Simulation summary

formula	symmetry	case	method	result
Pd8Sn3	No. 12	uniaxial [100] strain of +4.5%, laterally clamped	r2SCAN+D3(BJ)-ATM	energy relative to the unstrained cell 20.12 meV/atom; uniaxial stress, positive in tension 8.270 GPa
CdPb3Se4	No. 123	uniaxial [110] strain of -4.5%, laterally clamped	GFN1-xTB (tight binding)	energy relative to the unstrained cell 40.19 meV/atom; uniaxial stress, positive in tension -11.86 GPa
CoPtCu5	Cm	+1% biaxial strain in the (001) plane	PET-OMat-S (machine-learned potential)	energy relative to the unstrained cell 1.810 meV/atom; mean in-plane stress, positive in tension 2.344 GPa
CrS	P63/mmc	+2.4% biaxial strain in the (0001) plane	DFT-LDA	energy relative to the unstrained cell 3.611 meV/atom; mean in-plane stress, positive in tension 2.123 GPa